Calculated properties

Q: What does r2SCAN+rVV10 give for CaAgBiCl6 (space group P-31c)?
A: The nearest neighbours (Bi–Cl) is 2.72 Å, the nearest neighbours (Ca–Cl) is 2.73 Å and the nearest neighbours (Ag–Cl) is 2.75 Å.

Q: What does r2SCAN meta-GGA give for ScZr2Pd3 (space group #123)?
A: The nearest neighbours (Sc–Pd) is 2.83 Å and the nearest neighbours (Zr–Pd) is 2.90 Å.

Q: What does r2SCAN meta-GGA give for SrEu(CN2)Br2 (space group #8)?
A: The nearest neighbours (C–N) is 1.23 Å, the nearest neighbours (Eu–N) is 2.61 Å, the nearest neighbours (Sr–N) is 2.63 Å, the nearest neighbours (Eu–Br) is 3.10 Å and the nearest neighbours (Sr–Br) is 3.12 Å.

Task: estimate the r2SCAN meta-GGA result for Mg2Pd4InSb (space group R-3m).
Answer: nearest neighbours (Mg–Pd) 2.76 Å, nearest neighbours (Pd–Sb) 2.79 Å and nearest neighbours (Pd–In) 2.80 Å

Task: estimate the r2SCAN+rVV10 result for CaLa4S5 (space group #87).
Answer: nearest neighbours (Ca–S) 2.83 Å and nearest neighbours (La–S) 2.92 Å

Task: estimate the r2SCAN meta-GGA result for Y2AgIn8 (space group #123).
Answer: nearest neighbours (Ag–In) 2.84 Å, nearest neighbours (In–In) 3.13 Å and nearest neighbours (Y–In) 3.25 Å

Task: estimate the r2SCAN meta-GGA result for Y6P5Se (space group #12).
Answer: nearest neighbours (Y–P) 2.78 Å and nearest neighbours (Y–Se) 2.92 Å

Q: What does r2SCAN meta-GGA give for Zr2PdCu3Al2 (space group #156)?
A: The nearest neighbours (Cu–Al) is 2.52 Å, the nearest neighbours (Pd–Al) is 2.57 Å and the nearest neighbours (Zr–Cu) is 2.67 Å.

Task: estimate the r2SCAN+rVV10 result for SrPd2Bi (space group #59).
Answer: nearest neighbours (Pd–Bi) 2.80 Å and nearest neighbours (Sr–Pd) 3.03 Å

Q: What does r2SCAN meta-GGA give for MnFe2NiN (space group #123)?
A: The nearest neighbours (Fe–N) is 1.88 Å, the nearest neighbours (Mn–N) is 1.96 Å and the nearest neighbours (Mn–Ni) is 2.66 Å.

Task: estimate the r2SCAN+rVV10 result for BaCa3Ni2 (space group #12).
Answer: nearest neighbours (Ni–Ni) 2.29 Å, nearest neighbours (Ca–Ni) 2.79 Å and nearest neighbours (Ba–Ni) 3.09 Å

Task: estimate the r2SCAN meta-GGA result for MgPtCuAl (space group #216).
Answer: nearest neighbours (Cu–Al) 2.65 Å, nearest neighbours (Mg–Pt) 2.65 Å and nearest neighbours (Pt–Al) 2.65 Å